Simulation summary

Compound & Symmetry & Case & Method & E_vac − EF [eV] \\
\hline
ScTe4(110) surface & P4/mcc & - & r2SCAN+rVV10 & 4.89 \\
FeSbTe & P21/c & (001) surface & r²SCAN & 4.67 \\